DFT results

Compound  Case  Functional  Remark  Result
elementary step cyclo[CH(CH$_{3}$)CH$_{2}$N(CH$_{3}$)$_{2}$SiO]* → SiN(CH$_{2}$CH(CH$_{3}$)(O))(CH$_{3}$)$_{2}$* on the Ni(111) surface  -  rev-vdW-DF2  -  transition-state Si–O bond length for the bond being broken 2.50 angstrom; ν$_{imag}$ of the transition state (magnitude, slab frozen) 68 cm^-1; net charge on the adsorbate at the saddle point (Bader partitioning) 0.47 e; ZPE difference between transition state and initial state -0.03 eV
amorphous phase of In-Ga-Zn-O with 4:1:1 cation stoichiometry  In atom (bonded to 6 O; to 5 O without the defect; 3.78 Å from the defect) at an O vacancy (charge +2; the missing O was bonded to 2 In and 1 Zn; nearest metals In at 2.3 Å, Zn at 2.4 Å, In at 2.6 Å, Zn at 2.9 Å and In at 3.1 Å)  DFT (r2SCAN)  such values missed their lab check, which had only other elements; a learned potential made the glass  ¹¹⁵In C_Q -234 MHz; asymmetry parameter η of the electric field gradient tensor 0.63